At the DFT-HSE06 level, a Co-on-Ru substitution (site 4 of 7) in Ru7Ir5 (space group P3m1, No. 156) (14.3% Co) shows a density of electronic states g(E) within roughly 0.4 eV on either side of the Fermi level of 0.662 states/eV per atom, a spin polarization near the Fermi level of 2.54 %, a total spin moment m_s of the cell of 2.154 μ_B and a largest single-site spin moment (m_max) of 2.352 μ_B.
At the DFT (LDA) level, a Sc3Ga4Ge2(10-10) slab (space group P-62m, No. 189) (17.8 Å film) (remark: doubtful: it includes the strain energy of another functional's geometry) shows a surface energy per unit area of 1.2 J m-2.
At the LAK level, Al7BSb8 (space group Imm2, No. 44) (remark: doubtful: it includes the strain energy of another functional's geometry) shows an E_mix (ref. AlSb and BSb, both P42/mnm) of 66.35 meV/atom.
At the DFT-HSE06 level, Pt2ZnAu (space group C2/c) shows a density of electronic states g(E) within roughly 0.4 eV on either side of the Fermi level of 0.325 states/eV per atom, a modulus of rigidity (Hill average) of 35.58 GPa, a Young's modulus E in the Hill approximation of 100.4 GPa, a frequency of the highest optical mode at Γ in the computed cell of 177.3 cm⁻¹, an E_mix (ref. PtZn and PtAu, both Pmmn) of -26.74 meV/atom and a Hill-averaged Poisson ratio of 0.411.
According to DFT-r2SCAN, the (11-20) surface of BaYZn2Ge2 (space group P-3m1) (4.2 Å film) has a mean nearest-neighbour (NN) spacing of 2.689 Å, a distance between the top and bottom atomic planes of the slab of 2.356 Å and a shortest interatomic distance d_min of 2.427 Å.
According to HSEsol, a Mg4Ag3Sn(11-20) slab (space group R-3m, No. 166) (9.5 Å film) has a calculated band gap of 0.0 eV.
At the DFT-PBEsol level, Co2PtTe6 (space group P-31m, No. 162) shows a formation energy per atom of -0.3 eV atom⁻¹.
At the DFT-HSE06 level, a Lu-on-Sc substitution in ScO2 (space group C2/m, No. 12) (1 in 8) (remark: doubtful: it includes the strain energy of another functional's geometry) shows a ΔE_sub of 0.2 eV.
At the DFT-PBEsol level, the (001) surface of BaSn2O3 (space group Imma) (15.4 Å film) shows a surface energy per unit area of 0.3 J m-2.
According to HSE12s, a two-dimensional crystal of TlCdF2Br (space group P4mm, No. 99) (1 layer) (remark: doubtful) has a valence band maximum below the vacuum level of 3.2 eV.
At the DFT-r2SCAN level, GeSb3 (space group R-3m) shows a density of electronic states g(E) within roughly 0.4 eV on either side of the Fermi level of 0.328 states/eV per atom.
At the DFT-r2SCAN level, the (100) surface of Ba3In2Ge2 (space group Immm) (11.2 Å film) shows a surface energy per unit area of 0.7 J m-2.
According to DFT-PBEsol, a GdCuCd(10-10) slab (space group P-62m, No. 189) (6.4 Å film) has a magnetic moment of 2.5 μB/atom.
According to MS1, SrPtCu4 (space group P-6m2, No. 187) has a density of electronic states g(E) within roughly 0.4 eV on either side of the Fermi level of 0.292 states/eV per atom.
According to DFT-PBEsol, a TaTe2Br2(110) slab (space group C2/m, No. 12) (11.1 Å film) has a density of electronic states g(E) within roughly 0.2 eV on either side of the Fermi level of 0.456 states/eV per atom.
According to PBEsol+U, S substituting for Se in NpOSe (space group P4/nmm) (1 in 8) (remark: doubtful) has a density of electronic states g(E) within roughly 0.4 eV on either side of the Fermi level of 0.376 states/eV per atom and a spin polarization near the Fermi level of 41.93 %.